Computed values

At the GGA-PBEsol level, Zr4AuAlN2 (P-6m2) shows an enthalpy of formation of -1.2 eV/atom.